tetragonal CaLa2YIr in P4/mmm, tetragonal
functional: r2SCAN meta-GGA
field gradient Vzz (La): -6.66 ×10²¹ V/m²
field gradient's asymmetry (La): 0.60

tetragonal YMgAu2 in P4/mmm, tetragonal
functional: r2SCAN meta-GGA
field gradient Vzz (Au): -6.17 ×10²¹ V/m²
field gradient's asymmetry (Au): 0.00
quadrupole coupling size (Au): 81.7 MHz
highest NQR line (Au): 40.8 MHz

Pd2AuIn2 in Cmc21
functional: r2SCAN meta-GGA
field gradient Vzz (Au): 13.6 ×10²¹ V/m²
field gradient's asymmetry (Au): 0.40
quadrupole coupling size (Au): 180 MHz
highest NQR line (Au): 92.5 MHz

orthorhombic RbAuO2 in Cmcm, orthorhombic
functional: r2SCAN meta-GGA
field gradient Vzz (Au): -13.4 ×10²¹ V/m²
field gradient's asymmetry (Au): 0.62

monoclinic NiAuAs4 in P2_1/c, monoclinic
functional: r2SCAN meta-GGA
field gradient Vzz (Au): 2.94 ×10²¹ V/m²
field gradient's asymmetry (Au): 0.30

tetragonal BaAu2ZnGa in I-4m2, tetragonal
functional: r2SCAN meta-GGA
field gradient Vzz (Au): 10.4 ×10²¹ V/m²
field gradient's asymmetry (Au): 0.17

tetragonal IrGe2 in I4/mcm, tetragonal
functional: r2SCAN meta-GGA
field gradient Vzz (Ir): -3.57 ×10²¹ V/m²
field gradient's asymmetry (Ir): 0.00
quadrupole coupling size (Ir): 70.4 MHz
highest NQR line (Ir): 35.2 MHz
field gradient's asymmetry (Ge): 0.08

cubic SrCa3Cu in Pm-3m, cubic
functional: r2SCAN meta-GGA
field gradient Vzz (Ca): -3.58 ×10²¹ V/m²
quadrupole coupling size (Ca): 3.54 MHz
highest NQR line (Ca): 0.758 MHz

tetragonal Rh5IrZn4 in P4/mmm, tetragonal
functional: r2SCAN meta-GGA
field gradient Vzz (Ir): -13.7 ×10²¹ V/m²
field gradient's asymmetry (Ir): 0.00
quadrupole coupling size (Ir): 270 MHz
highest NQR line (Ir): 135 MHz

trigonal Sc3Pd2Pt in P-3m1, trigonal
functional: r2SCAN meta-GGA
field gradient Vzz (Pt): 0.54 ×10²¹ V/m²
field gradient's asymmetry (Pt): 0.00

orthorhombic Ba3Zn in Pnma, orthorhombic
functional: r2SCAN meta-GGA
field gradient Vzz (Zn): 1.76 ×10²¹ V/m²
field gradient's asymmetry (Zn): 0.84
quadrupole coupling size (Zn): 5.20 MHz
highest NQR line (Zn): 1.41 MHz

rhombohedral La3Pd8Au in R3m, rhombohedral
functional: r2SCAN meta-GGA
field gradient Vzz (Au): -5.38 ×10²¹ V/m²
field gradient's asymmetry (Au): 0.00
quadrupole coupling size (Au): 71.2 MHz
highest NQR line (Au): 35.6 MHz

CaAu3Al7 in R-3c
functional: r2SCAN meta-GGA
field gradient Vzz (Au): -11.1 ×10²¹ V/m²
field gradient's asymmetry (Au): 0.50

YPt4Zn8 in I4/mmm
functional: r2SCAN meta-GGA
field gradient Vzz (Pt): -17.3 ×10²¹ V/m²
field gradient's asymmetry (Pt): 0.60

triclinic AuSb2H4F16 in P-1, triclinic
functional: r²SCAN+rVV10
field gradient Vzz (Au): -24.0 ×10²¹ V/m²
field gradient's asymmetry (Au): 0.17
quadrupole coupling size (Au): 318 MHz
highest NQR line (Au): 160 MHz

monoclinic Cs2Cu2HgCl6 in C2/m, monoclinic
functional: r²SCAN+rVV10
field gradient Vzz (Hg): 8.05 ×10²¹ V/m²
field gradient's asymmetry (Hg): 0.13
quadrupole coupling size (Hg): 75.3 MHz
highest NQR line (Hg): 37.8 MHz

Cs3Hg2SnBr9 in P-3m1
functional: r²SCAN+rVV10
field gradient Vzz (Hg): 0.74 ×10²¹ V/m²
field gradient's asymmetry (Hg): 0.00
quadrupole coupling size (Hg): 6.90 MHz
highest NQR line (Hg): 3.45 MHz

tetragonal Mg5AuZn4 in P4/mmm, tetragonal
functional: r2SCAN meta-GGA
field gradient Vzz (Au): -2.68 ×10²¹ V/m²
field gradient's asymmetry (Au): 0.00
quadrupole coupling size (Au): 35.4 MHz
highest NQR line (Au): 17.7 MHz

monoclinic BaOs2O8 in C2/m, monoclinic
functional: r²SCAN+rVV10
field gradient Vzz (Os): -10.8 ×10²¹ V/m²
field gradient's asymmetry (Os): 0.79

Ca2HgCl6 in C2/m
functional: r²SCAN+rVV10
field gradient Vzz (Hg): 5.66 ×10²¹ V/m²
field gradient's asymmetry (Hg): 0.01

trigonal SrMgAu2Al2 in P-3m1, trigonal
functional: r2SCAN meta-GGA
field gradient Vzz (Au): 13.4 ×10²¹ V/m²
field gradient's asymmetry (Au): 0.00
quadrupole coupling size (Au): 177 MHz
highest NQR line (Au): 88.3 MHz

tetragonal ScTiIr2 in P4/mmm, tetragonal
functional: r2SCAN meta-GGA
field gradient Vzz (Ir): 8.03 ×10²¹ V/m²
field gradient's asymmetry (Ir): 0.00
quadrupole coupling size (Ir): 158 MHz
highest NQR line (Ir): 79.2 MHz

cubic Zr3Au2Al in Fd-3m, cubic
functional: r2SCAN meta-GGA
field gradient Vzz (Au): 13.3 ×10²¹ V/m²
field gradient's asymmetry (Au): 0.00

YCu2PuO2S2 in P4mm
functional: r2SCAN meta-GGA
field gradient Vzz (O): -1.30 ×10²¹ V/m²
field gradient's asymmetry (O): 0.03
quadrupole coupling size (O): 0.806 MHz
highest NQR line (O): 0.242 MHz

hexagonal MgZrAu2Ga2 in P-6m2, hexagonal
functional: r2SCAN meta-GGA
field gradient Vzz (Au): 30.0 ×10²¹ V/m²
field gradient's asymmetry (Au): 0.00
quadrupole coupling size (Au): 397 MHz
highest NQR line (Au): 198 MHz

trigonal PbHgNpCl6 in P-31c, trigonal
functional: r²SCAN+rVV10
field gradient Vzz (Hg): 0.41 ×10²¹ V/m²
field gradient's asymmetry (Hg): 0.00
quadrupole coupling size (Hg): 3.85 MHz
highest NQR line (Hg): 1.92 MHz

tetragonal Co5Pt in P4/mmm, tetragonal
functional: r2SCAN meta-GGA
field gradient Vzz (Pt): 12.1 ×10²¹ V/m²
field gradient's asymmetry (Pt): 0.00

Y12Co6Au in Im-3
functional: r2SCAN meta-GGA
field gradient Vzz (Y): -4.41 ×10²¹ V/m²
field gradient's asymmetry (Y): 0.47
field gradient Vzz (Co): 5.23 ×10²¹ V/m²
field gradient's asymmetry (Co): 0.75
quadrupole coupling size (Co): 53.1 MHz
highest NQR line (Co): 10.7 MHz

ScMnPt2 in I4/mmm
functional: r2SCAN meta-GGA
field gradient Vzz (Pt): 7.31 ×10²¹ V/m²
field gradient's asymmetry (Pt): 0.00

tetragonal Mg2Au2Al in P4/mbm, tetragonal
functional: r2SCAN meta-GGA
field gradient Vzz (Au): 7.57 ×10²¹ V/m²
field gradient's asymmetry (Au): 0.03

cubic Ta4Pt2C in Fd-3m, cubic
functional: r2SCAN meta-GGA
field gradient Vzz (Pt): -9.47 ×10²¹ V/m²
field gradient's asymmetry (Pt): 0.00

rhombohedral Ba2AgAl in R3m, rhombohedral
functional: r²SCAN+rVV10
field gradient Vzz (Ag): 16.3 ×10²¹ V/m²
field gradient's asymmetry (Ag): 0.00
field gradient Vzz (Al): 2.07 ×10²¹ V/m²
field gradient's asymmetry (Al): 0.00
quadrupole coupling size (Al): 7.35 MHz
highest NQR line (Al): 2.21 MHz